r2SCAN run on O interstitial in a TiN(001)/amorphous SiO₂/TiN(001) stack with 1.7 additional O per nm², distance to the outermost electrode plane 1.8 Å, interface 2, sheet density 8.6×10¹³ cm⁻² (remark: one site in one model; not checked against measurements) finished: formation energy at the electrode's Fermi level (against O2 molecules) = -4.30 eV
PBEsol on rescaled r2SCAN geometries run on Pd2Si (P-62m), free-standing 1.12 nm thick (10-10) film, 14 atomic layers, both faces Pd-terminated and cut 0.34 Å above the next Si layer, 300 K, current along [1-210] (remark: not checked against measurements) finished: ballistic conductance per width = 4.73 G₀/nm, ballistic conductance per cross-sectional area = 0.328 ×10¹⁵ S/m², ratio to the bulk's ballistic conductance per area = 0.931, ratio to the bulk's conductivity (at the same constant relaxation time) = 0.663